DFT results

cubic C(111) with a face-centered cubic Pt(111) overlayer, coincidence cell 4 by r2SCAN+rVV10 -> shortest distance across the interface 2.09 angstrom